Computed values

According to hybrid DFT (HSE06), As substituting for Al near the interface of Al2O3 with the cation-terminated In0.5Ga0.5As(001) surface (3.2 Å into the amorphous Al2O3 from interface 1, the upper cation-terminated (001) face of In0.5Ga0.5As against Al2O3, at a site bonded to 4 O) (remark: one site in one model; one charge is only metastable; this method missed its lab check) has an energy of the +2/+1 transition level relative to the valence-band edge of In0.5Ga0.5As of 1.01 eV, a conduction band minimum of In0.5Ga0.5As minus the (+2/+1) charge transition level of -0.49 eV, a +2/+1 CTL referenced to the VBM of amorphous Al2O3 of 3.23 eV and an E_CBM(a-Al2O3) − ε(+2/+1) of 2.21 eV.